Simulation summary

compound	space group	case	theory	remark	result
low quartz (silicon dioxide)	-	Mg_Si-B_Si associate, charge 0, C1 symmetry, atom: the defect's O, with 1 O and 1 Si as neighbours	r²SCAN	-	largest wavenumber from the one-atom partial Hessian (rest of the lattice frozen) 829 1/cm; ν̃_E (intermediate-stiffness axis, all other atoms fixed) 601 1/cm; Einstein wavenumber along the softest principal axis (all other atoms fixed) 225 1/cm
4H-silicon carbide	-	v_Si-N_C associate, 4H polytype, charge -1, Cs symmetry, atom: the defect's N, with 3 Si as neighbours	HSE06 at r2SCAN's lattice	-	largest wavenumber from the one-atom partial Hessian (rest of the lattice frozen) 773 1/cm
wurtzite GaN	P63mc	Li on Ga's site next to interstitial Li, charge -1, Cs symmetry, atom: the defect's Li with the longer distance to its nearest N, with 5 N, 1 Li and 4 Ga as neighbours	r²SCAN	further local modes may be missing	largest wavenumber from the one-atom partial Hessian (rest of the lattice frozen) 590 1/cm; ν̃_E (intermediate-stiffness axis, all other atoms fixed) 451 1/cm; Einstein wavenumber along the softest principal axis (all other atoms fixed) 377 1/cm
InGaZnO4	P2/m	interstitial O, Ga and Zn ordered in rows, charge +1, C1 but nearly Cs symmetry, atom: the defect's O, with 1 O and 2 In as neighbours	r²SCAN	a nearby empty level may soften the modes too much	largest wavenumber from the one-atom partial Hessian (rest of the lattice frozen) 778 1/cm; ν̃_E (intermediate-stiffness axis, all other atoms fixed) 320 1/cm; Einstein wavenumber along the softest principal axis (all other atoms fixed) 288 1/cm
diamond cubic Si	Fd-3m	Be on Si's site, charge -2, Td symmetry, atom: the defect's Be, with 4 Si as neighbours	r²SCAN	-	largest wavenumber from the one-atom partial Hessian (rest of the lattice frozen) 542 1/cm; ν̃_E (intermediate-stiffness axis, all other atoms fixed) 541 1/cm; Einstein wavenumber along the softest principal axis (all other atoms fixed) 531 1/cm
corundum (aluminium oxide)	-	Hᵢ-N_O associate, charge 0, C1 symmetry, atom: the defect's N, with 1 H and 4 Al as neighbours	r²SCAN	-	largest wavenumber from the one-atom partial Hessian (rest of the lattice frozen) 981 1/cm; ν̃_E (intermediate-stiffness axis, all other atoms fixed) 768 1/cm; Einstein wavenumber along the softest principal axis (all other atoms fixed) 627 1/cm
orthorhombic hafnium dioxide	No. 29	N_O-F_O associate, charge +2, at a 3-fold site of O, C1 symmetry, atom: the defect's N, with 1 O and 3 Hf as neighbours	r²SCAN	-	largest wavenumber from the one-atom partial Hessian (rest of the lattice frozen) 698 1/cm; ν̃_E (intermediate-stiffness axis, all other atoms fixed) 516 1/cm; Einstein wavenumber along the softest principal axis (all other atoms fixed) 433 1/cm
anatase titania	-	N_O, charge -1, C2v symmetry, atom: the defect's N, with 3 Ti as neighbours	r²SCAN	-	largest wavenumber from the one-atom partial Hessian (rest of the lattice frozen) 802 1/cm; ν̃_E (intermediate-stiffness axis, all other atoms fixed) 591 1/cm; Einstein wavenumber along the softest principal axis (all other atoms fixed) 300 1/cm
beta-Si3N4	P63/m	O on N's site next to interstitial O, charge 0, Cs symmetry, atom: the defect's O with the longer distance to its nearest Si, with 2 Si as neighbours	HSE06 at r2SCAN's lattice	-	largest wavenumber from the one-atom partial Hessian (rest of the lattice frozen) 871 1/cm
hafnon (hafnium orthosilicate)	-	Hᵢ-P_Si associate, charge -2, C1 symmetry, atom: the defect's P, with 3 O and 1 Si as neighbours	r²SCAN	the structure may be metastable in r2SCAN	largest wavenumber from the one-atom partial Hessian (rest of the lattice frozen) 727 1/cm; ν̃_E (intermediate-stiffness axis, all other atoms fixed) 586 1/cm; Einstein wavenumber along the softest principal axis (all other atoms fixed) 567 1/cm
germanium-I	-	Hᵢ-Hᵢ associate, at the measured lattice, charge 0, Cs symmetry, atom: one of the defect's two H, with 1 H as neighbours	r²SCAN	the cell may be too small	largest wavenumber from the one-atom partial Hessian (rest of the lattice frozen) 2899 1/cm; ν̃_E (intermediate-stiffness axis, all other atoms fixed) 564 1/cm; Einstein wavenumber along the softest principal axis (all other atoms fixed) 447 1/cm
wurtzite BeO	P63mc	B on Be's site next to Li on Be's site, charge 0, Cs symmetry, atom: the defect's B, with 4 O as neighbours	HSE06 at r2SCAN's lattice	-	largest wavenumber from the one-atom partial Hessian (rest of the lattice frozen) 920 1/cm